Calculated properties

formula & symmetry & case & theory & remark & result & measured \\
\hline
V$_3$Ir$_2$Pt & P4/mmm & - & r2SCAN meta-GGA & - & energy of formation -0.58 eV per atom & - \\
Th5SnO12 & Pca21 & - & HSE06 hybrid DFT & - & calculated least direct gap 4.28 eV; density 9.61 g/cm³; energy above competing phases 18 meV/atom & - \\
zinc-blende BP & F-43m & - & r2SCAN meta-GGA & - & calculated band gap 1.41 eV & band gap = 2.1 eV \\
NaCaTi2W2FeCo3As6 & Pm & - & r2SCAN meta-GGA & - & density 7.28 g/cm³; energy above competing phases 46 meV/atom; cohesive energy 4.60 eV/atom & - \\
LiSc$_7$B$_8$O$_4$ & P$\bar{3}$m1 & (0001) slab & r2SCAN meta-GGA & - & surface energy 0.90 J/m² & - \\
Ni$_{11}$O$_{18}$ & C2/m & - & r2SCAN+U & - & shear modulus 55 GPa; Young's modulus 133 GPa & - \\
Zr8S13Cl & R3 & start: r²SCAN & G₀W₀@r2SCAN & - & quasiparticle weight Z at the Fermi level by G0W0 from r2SCAN 0.67; narrowing of the bands at the Fermi level by G0W0 from r2SCAN -5 %; occupied bandwidth by G0W0 from r2SCAN 0.95 eV & - \\
MoBSe3 & P-3m1 & - & r2SCAN+rVV10 & - & calculated least direct gap 1.60 eV & - \\
Ni$_5$Al$_6$O$_{14}$ & C2/m & - & Boltzmann equation in r2SCAN & without scattering by spins & ratio of the best direction's lattice thermal conductivity to the worst's at 300 K by the Boltzmann equation in r2SCAN 2.22; lattice thermal conductivity in its worst direction at 300 K by the Boltzmann equation in r2SCAN 9.46 W/(m K); mean lattice thermal conductivity in r2SCAN at 300 K 14.8 W/(m K) & - \\
Li$_3$NiIr$_5$Zn & Cm & - & DFT (PBEsol) & - & shear modulus 79 GPa; Young's modulus 208 GPa & - \\
Cs$_3$LiZnSe$_2$I$_2$ & I$\bar{4}$m2 & - & r2SCAN meta-GGA & - & net moment 0.00 μB per atom & - \\
CsCuPTeSe2 & P21/c & temperature: 300 & HSE06 hybrid DFT & - & lattice thermal conductivity in its best direction at 300 K by the Boltzmann equation in HSE06 0.48 W/(m K); mean lattice thermal conductivity with one isotope of each element at 300 K by the Boltzmann equation in HSE06 0.26 W/(m K); share of the heat-carrying phonons' scattering that is by four-phonon collisions at 300 K by the Boltzmann equation in HSE06 26.0 %; free path beyond which half of the heat is carried at 300 K by the Boltzmann equation in HSE06 2.7 nm; lattice thermal conductivity along a at 300 K by the Boltzmann equation in HSE06 0.48 W/(m K); lattice thermal conductivity along b at 300 K by the Boltzmann equation in HSE06 0.15 W/(m K) & - \\